First-principles data

Calculations on MoCl5 adsorbed on a full inhibitor layer of butanethiol (bound by BuSH + OH* → C4H9S* + H2O; 3.3 per nm²) on OH-terminated amorphous HfO₂ (6.7 OH nm⁻²) (slab cell with a surface area of 1.19 nm²) with rev-vdW-DF2//r2SCAN+rVV10 (remark: not checked against measurements; includes a rearrangement of the surface; one patch of a glass that a learned potential made) yield an E_ads of the molecule (negative = bound) of -1.40 eV.
With optB88-vdW//r2SCAN+rVV10, we obtain for MoCl5 adsorbed on a full inhibitor layer of butanal (bound by butanal → C4H7O* + ½ H2; 5.9 per nm²), less one molecule per cell, on clean (110) surface of molybdenum (slab cell with a surface area of 1.54 nm²) (remark: not checked against measurements; the adsorbed precursor is ionized, so this holds only at about one per cell) an E_ads of the molecule (negative = bound) of -1.67 eV.
With ωB97M-V//r2SCAN+rVV10, we obtain for Si2H6 adsorbed on Si(100)-2×1:Cl, with a single Cl on every dimer atom (slab cell with a surface area of 1.18 nm²) (remark: not checked against measurements; a lower, reacted state exists) an E_ads of the molecule (negative = bound) of -0.28 eV.
Calculations on 1,2-ethanedithiol adsorbed on OH-terminated amorphous Al₂O₃ (7.2 OH nm⁻²) (slab cell with a surface area of 1.11 nm²) with r2SCAN+rVV10 (remark: not checked against measurements; one patch of a glass that a learned potential made; the slab has a lower form) yield an E_ads of the molecule (negative = bound) of -1.06 eV.